Calculations on the (10-10) surface of Al5Si [P-62m] (8.4 Å film) with LDA yield a surface energy per unit area of 1.1 J m-2.

With r²SCAN+D4, we obtain for the (110) surface of CsAlSe2 [Ama2] (8.3 Å film) (remark: doubtful: it includes the strain energy of another functional's geometry) a surface energy per unit area of 0.5 J m-2.

With PET-MAD-S 1.6 (machine-learned potential), we obtain for the (110) surface of ZrAu2 [I4/mmm] (5.0 Å film) a surface energy per unit area of 1.3 J m-2.

Calculations on CoSb2-type IrN2(001) (9.3 Å thick film) with PBEsol (remark: doubtful) yield a surface energy per unit area of 0.5 J m-2.

With PBEsol, we obtain for the (010) surface of Be2HgZnS4 [Cm] (7.3 Å film) a surface energy per unit area of 0.3 J m-2.

Calculations on the (11-20) surface of RuPt [R-3m] (8.1 Å film) with PBEsol yield a surface energy per unit area of 2.7 J m-2.

With HSE06, we obtain for the (100) surface of Ta3Pd [Cmmm] (5.2 Å film) (remark: doubtful: it includes the strain energy of another functional's geometry) a surface energy per unit area of 2.7 J m-2.

Calculations on Al(0001) [R-3m, #166] (14.0 Å thick film) with SCAN+rVV10 (remark: doubtful: it includes the strain energy of another functional's geometry) yield a surface energy per unit area of 0.9 J m-2. In experiments on Al (Fm-3m), the mean surface energy is 0.98 J/m² (crystal-vapor).